Relaxed structures from a DFT study of the reaction Si3H8* → SiH3SiH2SiH2* + H* on Si-terminated CoSi2(111) precovered with 9.0 Cl per nm²

They can include metastable forms and reference structures, such as a clean host or a free molecule. Learned potentials proposed many of the starting structures, and made any amorphous part.

A slab (Cl10Co36Si72), relaxed in rev-vdW-DF2 with the first 54 atoms held:
118
Lattice="11.3475 0 0 -5.6737 9.8272 0 0 0 30" pbc="T T F"
Si 0 2.184 6
Si 3.783 2.184 6
Si 7.565 2.184 6
Si -1.891 5.46 6
Si 1.891 5.46 6
Si 5.674 5.46 6
Si -3.782 8.735 6
Si 0 8.735 6
Si 3.783 8.735 6
Co 1.891 1.092 6.772
Co 5.674 1.092 6.772
Co 9.456 1.092 6.772
Co 0 4.368 6.772
Co 3.783 4.368 6.772
Co 7.565 4.368 6.772
Co -1.891 7.643 6.772
Co 1.891 7.643 6.772
Co 5.674 7.643 6.772
Si 0 0 7.544
Si 3.783 0 7.544
Si 7.565 0 7.544
Si -1.891 3.276 7.544
Si 1.891 3.276 7.544
Si 5.674 3.276 7.544
Si -3.783 6.552 7.544
Si 0 6.552 7.544
Si 3.783 6.552 7.544
Si 1.891 1.092 9.088
Si 5.674 1.092 9.088
Si 9.456 1.092 9.088
Si 0 4.368 9.088
Si 3.783 4.368 9.088
Si 7.565 4.368 9.088
Si -1.891 7.643 9.088
Si 1.891 7.643 9.088
Si 5.674 7.643 9.088
Co 0 0 9.861
Co 3.783 0 9.861
Co 7.565 0 9.861
Co -1.891 3.276 9.861
Co 1.891 3.276 9.861
Co 5.674 3.276 9.861
Co -3.783 6.552 9.861
Co 0 6.552 9.861
Co 3.783 6.552 9.861
Si 0 2.184 10.633
Si 3.783 2.184 10.633
Si 7.565 2.184 10.633
Si -1.891 5.46 10.633
Si 1.891 5.46 10.633
Si 5.674 5.46 10.633
Si -3.782 8.735 10.633
Si 0 8.735 10.633
Si 3.783 8.735 10.633
Si 1.874 3.251 12.133
Si 5.661 3.282 12.139
Si 9.448 3.267 12.134
Si 3.787 6.543 12.144
Si -1.894 9.799 12.135
Si 1.882 9.805 12.136
Si 5.666 9.774 12.147
Si -0.018 6.527 12.151
Si 7.567 6.518 12.156
Co -0.035 2.138 12.998
Co 3.745 2.159 12.996
Co 7.53 2.18 12.993
Co 1.869 5.436 12.992
Co 5.657 5.456 13.046
Co -3.78 8.68 12.971
Co -0.035 8.708 13
Co 3.752 8.693 13.035
Co -1.893 5.423 13.056
Si 1.876 1.034 13.497
Si 5.656 1.09 13.512
Si 9.423 1.065 13.484
Si 3.769 4.357 13.524
Si 1.864 7.629 13.549
Si 0.021 4.316 13.574
Si 7.562 4.37 13.576
Si -1.891 7.622 13.623
Si 5.683 7.661 13.644
Si 0.708 2.507 15.231
Si 4.455 2.55 15.21
Si 8.25 2.571 15.223
Si -1.104 5.813 15.223
Si 2.524 5.858 15.215
Si 0.602 9.174 15.193
Si 6.386 5.869 15.286
Si -3.144 8.987 15.308
Si 4.389 9.088 15.321
Co 10.149 1.466 15.53
Co 2.605 1.389 15.554
Co 6.362 1.512 15.648
Co 4.465 4.772 15.627
Co 0.74 4.622 15.75
Co 8.315 4.781 15.733
Co 2.46 8.071 15.695
Co -1.174 7.968 15.827
Co 6.225 8.03 15.876
Si 6.346 3.675 16.46
Si 4.428 0.388 16.618
Si 0.66 0.458 16.586
Si 8.243 0.451 16.596
Si -1.233 3.536 16.592
Si 2.689 3.515 16.578
Si 4.262 6.884 16.64
Si -2.485 6.629 17.204
Si 0.75 7.593 17.187
Cl 0.867 5.543 17.807
Cl -4.318 7.505 17.928
Cl 0.661 0.628 18.648
Cl 8.449 0.666 18.634
Cl -1.2 3.331 18.644
Cl 2.875 3.42 18.642
Cl 4.236 0.493 18.671
Cl 4.071 6.795 18.71
Cl -1.924 6.333 19.198
Cl 0.826 8.192 19.17
